Calculated properties

PBEsol run on triclinic chromium tantalum niobium nitride (Cr2TaNb2N5) [P1, no. 1] finished: calculated density = 9.214 g/cc, nearest-neighbor distance averaged over all atoms = 2.056 Å, a = 5.254 Å, b-axis length = 6.070 Å, lattice constant c = 6.732 Å, average distance from the Ta site to its 6 nearest neighbors = 2.146 Å